When the thermal ALD process for NbSi₂ with NbCl₅ as the first precursor and SiH₂I₂ as the second reactant on Si-terminated NbSi₂(101̄2) (doses: 10 Pa for 2 s then 100 Pa for 10 s, with 5 s purges) is calculated with a mean-field microkinetic model on rev-vdW-DF2 (worse than guessing on published processes) (remark: this model missed its lab check; some by-products' volatility is assumed; saturation is unsure, as dense layers rebuild the surface; etching; that may be false, as this functional puts deposition too far uphill; the amount may depend on the film's assumed reach), the net number of Nb atoms deposited per unit area per cycle at 200 °C is -0.83 atoms/nm² and the net number of Si atoms deposited per unit area per cycle at 200 °C is -1.7 atoms/nm².